Crystal; Case; Theory; Remark; Intrinsic activation energy of the surface step, from the adsorbed reactant [eV]
reaction NiCp(NO)* → Ni(cyclo[CCHCHCHCH])(NO)* + H* on Al/Ni-terminated NiAl(110) precovered with 4.3 C2H5 per nm²; lateral cell area: 0.94 nm²; optB88-vdW//rev-vdW-DF2; "the same calculation in rev-vdW-DF2 missed its lab check on clean surfaces' barriers; the layer rearranges into a higher form than its reference, and a lower one may exist; the barrier may be too high, as the path starts above the reactants' lowest state"; 1.93